Crystal; Space group; Case; Theory; Result
Ni2V2O7; C2/m; -; DFT-r2SCAN; "lattice parameter a 6.213 Å; b-axis lattice constant 8.528 Å; cell parameter along the c axis 4.929 Å; density ρ 4.291 g/cm^3; mean nearest-neighbor separation 1.779 Å; interaxial angle β in the conventional cell 101.0 deg"
hR24-WB3; -; (10-10) surface, thickness t = 7.5 Å; DFT-r2SCAN; "mean nearest-neighbor separation 1.816 Å; film thickness t from the outermost nuclear positions 6.101 Å; shortest nearest-neighbor distance 1.593 Å"